B2 CoSi, gold on the cobalt site, substituted fraction x = 1/16 | r²SCAN | density of states N(E) averaged over approximately EF ± 0.4 eV: 0.480 states/eV per atom | spin polarization around the Fermi energy: -57.16 % | total spin moment ms of the cell: 12.77 μB | maximum spin magnetic moment on a single atom: 0.998 μB